DFT results

HSE03 predicts that Zr₄Mn₂Ir₄NiPtAl₄ (I4̄2m) has a calculated energy band gap of 0.00 eV.